First-principles data

According to PBEsol, the P_O defect in cubic perovskite BaZrO3 (16.7% P) has a mean distance between the dopant and its 2 nearest neighbours of 2.597 Å and a volume change per atom of 11.28 %. According to r²SCAN, the Cr_V defect in Au1 N1 V1 Zr2 in P4/mmm, #123 (25% Cr) (remark: doubtful: the cells may be in different spin or electronic states, so their differences needn't come from the stated change) has a mean distance between the dopant and its 2 nearest neighbours of 1.975 Å. According to r²SCAN, the Al_In defect (site 3 of 3) in In6 Ni1 in P4/mmm, #123 (1 in 24) has a mean distance between the dopant and its 2 nearest neighbours of 2.443 Å. At the PBEsol level, the S_O defect (site 1 of 3) in Ir1 O5 Y1 in C2/c, #15 (1 in 20) shows a mean distance between the dopant and its 2 nearest neighbours of 2.279 Å and a volume change per atom of -3.628 %.